{"compound": "Si", "system": "substitutional Mn impurity, charge 0, spin 3/2, about C3v symmetry, nucleus: Si with 4 Si at 2.36 to 2.37 Å, 5.94 Å from the atom with the most spin, mean of 6 alike", "method": "HSE06 hybrid DFT", "remark": "may be spin-contaminated; the isotropic part lacks core polarization", "principal ²⁹Si hyperfine value (smallest in size) [MHz]": 1.94, "principal ²⁹Si hyperfine value (middle in size) [MHz]": 2.03, "principal ²⁹Si hyperfine value (largest in size) [MHz]": 5.20}